First-principles data

Crystal, System, Theory, Remark, Formation energy (against Al(s)) [eV], Change in adsorption energy from the clean surface (positive if weaker) [eV]
atomic Al adsorbed on Al-terminated θ-CuAl2(001) precovered with 10.9 O per nm², 1.46 nm² cell, RPBE//rev-vdW-DF2, the same calculation in rev-vdW-DF2 missed its lab check on clean surfaces; the surface itself rearranges; the layer has a lower arrangement that the search missed; may include a further rebuilding of the surface, -0.60, -0.64